Q: What does DFT-PBEsol give for LiLuSn (space group No. 186) (r2SCAN structure)?
A: The resistivity–mean free path product for transport along a, constant-λ approximation is 44.4 ×10⁻¹⁶ Ω m², the ρ₀λ product along c (constant mean free path approximation) is 55.1 ×10⁻¹⁶ Ω m² and the ρ0λ from the directionally averaged conductivity in the constant-mean-free-path approximation is 47.5 ×10⁻¹⁶ Ω m².

Task: estimate the ωB97M-V/C-PCM//B3LYP-D4 result for the SiF3-OGe(OH)3 + OH⁻ reaction (aqueous, Si-O cleavage, SiGe oxide cluster model) (3 further explicit waters, etchant at 1 mol/L, an alternative to the lowest path found, associative path) (remark: this method missed its lab check).
Answer: effective activation Gibbs energy at 25 °C (maximum rise above the lowest preceding minimum, reactants included) 95.4 kJ mol⁻¹

Task: estimate the rev-vdW-DF2 result for H adatom on Mo(111).
Answer: Bader charge on the adsorbate (net) -0.44 e, ΔΦ upon adsorption (1 adsorbate per 1.2 nm²) 0.01 eV and ω_max of the adsorbate (harmonic) 1315 cm⁻¹

Q: What does LAK on r2SCAN geometries give for a Zn atom (bonded to 4 O; 2.99 Å from the defect) at an O vacancy (charge +2; the missing O was bonded to 1 In and 2 Ga; nearest metals In at 2.1 Å, Ga at 2.6 Å, Ga at 2.7 Å, Ga at 2.8 Å and Zn at 3.0 Å) in amorphous form of InGaZnO4 (remark: such values missed their lab check; a learned potential made the glass; includes a lasting rearrangement of the glass)?
A: The electric quadrupole interaction constant C_Q(⁶⁷Zn) is 32.1 MHz.

Task: estimate the ωB97M-V/SMD//B3LYP-D4 result for the second transition state in the aqueous cleavage of the Si-O bond of Si(NH2)(OH)2-OSiH3 (a cluster model of silicon oxynitride) by HF2⁻ (3 further explicit waters, etchant at 1 mol/L, associative path; at this point: Si-F forms).
Answer: Si-O Wiberg bond order (bond to the leaving group) 0.61, net atomic charge of the silicon centre from intrinsic atomic orbitals 1.90 e, IAO partial charge of the leaving oxygen atom -1.04 e and Si-F Wiberg bond order (forming bond) 0.08

Task: estimate the CCSD(T)//ωB97X-D3(BJ) result for cleavage of the InH3–PH3 bond in gas-phase InH3(PH3) (remark: not checked against measurements).
Answer: bond strength (BDE, 0 K) 0.39 eV

Q: What does r2SCAN-D4//ωB97X-D3(BJ) give for the gas-phase DEA reaction InH2F + e⁻ → InHF⁻ + H (remark: not checked against measurements)?
A: The minimum energy thermochemically required for the reaction at 0 K is 0.92 eV.

Task: estimate the ωB97M-V//r2SCAN+rVV10 result for the reaction SiH2Cl2(g) → SiH2Cl* + Cl* (dissociative adsorption) at the two atoms of one dimer (bare Si and bare Si) on Si0.5Ge0.5(001)-2×1 with co-adsorbed H on surrounding sites (2.46 nm² cell) (remark: not checked against measurements; one random arrangement of the alloy).
Answer: E_ads before reaction (negative = bound) -0.51 eV and reaction energy relative to the separated reactants -2.49 eV

Task: estimate the r2SCAN+rVV10 result for MoCl5 adsorbed on amorphous SiO2 functionalized with Si-CH3 groups at 4.1 per nm² (coverage 0.69 per nm², intact) (remark: not checked against measurements; one small patch, and a learned potential made the glass).
Answer: E_ads (negative for stable adsorption) -0.54 eV

Q: What does rev-vdW-DF2 give for Ni2Si(0 1 1) (space group No. 62) (outer planes as cut: Ni2/Ni2/Ni2/Si2 at depths of 0.0/0.3/1.2/1.4 Å, axes: 5.0 × 3.7 × 7.0 Å) (remark: not checked against measurements)?
A: The electron work function is 5.03 eV.
Experimentally, Ni2Si (Pnma) has a work function of 4.79 eV (polycrystal).

Task: estimate the r2SCAN+rVV10 result for one adsorbed Mo atom on an Zn(0001) substrate (remark: this method missed its lab check on metal adatoms; functionals disagree on its spin).
Answer: energy change on adsorbing an isolated atom on the surface (negative if bound) -1.998 eV

Task: estimate the DFT-r2SCAN result for interstitial Fe (Fe_i) in 4H-SiC (net spin 2 μB at charge +2 and 3 μB at charge +1, in a metastable form at charge +2) (remark: a lower electronic state was found).
Answer: configuration coordinate displacement ΔQ for the +2/+1 transition 1.07 amu^½ Å and maximum displacement of any atom between the q = +2 and q = +1 geometries 0.10 angstrom